First-principles data

rhombohedral Co3Pt2 (R-3m), in the unit cell of Pt2Cu3 by DFT (PBEsol) → nearest-neighbor distance averaged over all atoms 2.553 angstrom, mean distance d_avg of the 12 nearest atoms from the Co site 2.629 angstrom
tetragonal Cu8Ir (I4/mmm), +1.5% [110] uniaxial strain by DFT (r2SCAN) → theoretical VBM–CBM gap 0.0 eV
tetragonal Ca2SrSi (P4/mmm) by OFR2 → mean Fermi velocity ⟨vF⟩ 3.714 10⁵ m/s
tetragonal RhMnHf2 (P4/mmm) by DFT (PBEsol) (remark: without LO-TO splitting) → highest optical phonon frequency at Γ 239 1/cm
orthorhombic CoRhMo2 (Pmmm) by hybrid DFT (HSE06) → N(E) within ~0.2 eV of EF 0.402 states/eV per atom, mean Fermi velocity ⟨vF⟩ 6.980 10⁵ m/s
tetragonal ordered Si1.5Ge0.5C (I-4m2), (100) in-plane biaxial strain of +3%, no out-of-plane cell relaxation by DFT (r2SCAN) → N(E) within ~0.2 eV of EF 0.154 states/eV per atom, directionally averaged bare plasma frequency 3.657 eV, mean ρ0 × λ over crystal directions 28.76 10⁻¹⁶ Ω m², energy relative to the unstrained structure 25.53 meV/atom, direction-averaged in-plane stress σip (positive for tension) 9.866 GPa
hexagonal Zn4CuIrSi2 (P-6m2) by DFT (PBEsol) → N(E) within ~0.2 eV of EF 0.286 states/eV per atom, modulus of rigidity (Hill average) 37.31 GPa, E_Hill 102.7 GPa, c11 222.1 GPa, c12 171.0 GPa, c13 58.38 GPa
cubic PbZnBa2 (Fm-3m) by SevenNet-0 (machine-learned potential) → modulus of rigidity (Hill average) 6.93 GPa, E_Hill 18.61 GPa, c11 24.99 GPa, c12 17.02 GPa, c44 10.05 GPa, isotropic Poisson ratio (VRH) 0.342